Formula  Symmetry  Case  Functional  Remark  Result
monoclinic hafnium oxide  -  point defect W_Hf, net spin moment: 2 μB for charge -2, 1 μB for charge -3, metastable defect configuration for charge -3  DD-r²SCAN  one charge is never the lowest (negative U); the same atoms are lower as another defect; from an extrapolated curve; such barriers missed their lab check, and real ones can be far lower  Marcus electron-capture barrier, q = -2 0.14 eV
CuAu-I ordered InGaAs₂  P-4m2  point defect Ir_Ga, spin magnetic moments of 0 and 1 μB in charge states +2 and +1, respectively  HISS  such barriers missed their lab check, and real ones can be far lower  Marcus electron-capture barrier, q = +2 0.71 eV; classical barrier to hole trapping by the defect in charge state +1, from configuration-coordinate curves 0.03 eV; Marcus barrier for hole capture in charge state +1 0.03 eV
α-quartz silica  -  (V_O–P_Si) defect complex, net spin moment: 0 μB for charge +1, 1 μB for charge 0, metastable defect configuration for charge 0  HISS  the carrier changes its orbital on the way; such barriers missed their lab check, and real ones can be far lower  Marcus electron-capture barrier, q = +1 0.00 eV; Marcus barrier for hole capture in charge state 0 1.73 eV
wurtzite gallium nitride  -  point defect Cr_Ga, spin magnetic moments of 2 and 3 μB in charge states +1 and 0, respectively  HSE06 hybrid DFT  such barriers missed their lab check, and real ones can be far lower  Marcus electron-capture barrier, q = +1 0.06 eV; classical barrier to hole trapping by the defect in charge state 0, from configuration-coordinate curves 0.64 eV; Marcus barrier for hole capture in charge state 0 0.51 eV